Calculated properties

DFT-LDA predicts that CsTaTe3 (P63/mmc) (compare: unasked) has a V_LDA of 32.57 Å³ per atom and an E_f (LDA) of -0.597 eV/atom.

GGA-PBE predicts that HoTa₃WC₅ (P6₃mc) has a shear modulus μ of 179.4 GPa and an elastic modulus of 444 GPa.

GGA-PBE gives KLuSe₂ (R3̄m) a magnetization M of 0.00 μB/atom.

r²SCAN gives La2CuCoO6 (R-3) a volume of 11.4 Å³ per atom.

r2SCAN+D4 gives monoclinic GeP (C2/m) a ΔHf of -0.02 eV/atom. Measurements on GeP (C2/m) find a formation enthalpy of -21 kJ/mol, or -0.109 eV/atom (298.15 K).

r2SCAN+rVV10 gives CsInBr₄ (P4/n) a ΔHf of -1.39 eV/atom.

r2SCAN+U+rVV10 gives TlMnO₂(OH)·H₂O (C2) a volume of 11.4 Å³ per atom.

r2SCAN+rVV10 predicts that Rh3Zn5 (Pnma) has a density ρ of 9.95 g cm⁻³, an energy relative to the most stable decomposition products of 5 meV/atom, a cohesive energy Ec of 3.67 eV/atom and a D(EF) of 0.23 per eV per atom.

r²SCAN gives NdZn5 (P6/mmm) a density ρ of 7.57 g cm⁻³, an energy relative to the most stable decomposition products of -5 meV/atom and a D(EF) of 0.33 per eV per atom.

GGA-PBE predicts that K2NaCuGe4 (Pmmn) has a calculated minimum direct energy gap of 0.40 eV.

GGA-PBE gives HoAuGe (P6₃mc) (remark: 4f moments left out) a magnetization M of 0.00 μB/atom.

r²SCAN gives Mn₄FeRh (P4/mmm) a density ρ of 7.71 g cm⁻³, a cohesive energy Ec of 4.01 eV/atom and a D(EF) of 0.482 per eV per atom.